Simulation summary

Crystal & Symmetry & System & Functional & Remark & Result \\
\hline
zinc-blende GaP & F-43m & S on P's site next to interstitial H, charge 0, C3v symmetry & PBEsol at r2SCAN's lattice & - & d(H–Ga) at the defect (64-atom host supercell, 1 k-point) 1.645 Å; average distance between the defect S and its 3 neighbouring Ga atoms in a supercell of 64 lattice sites sampled at a single k-point 2.371 Å \\
zinc-blende GaAs & F-43m & vacancy of As next to interstitial H, charge 0, Cs symmetry & RPBE at r2SCAN's lattice & the cell may be too small & d(H–Ga) at the defect (64-atom host supercell, 1 k-point) 1.576 Å \\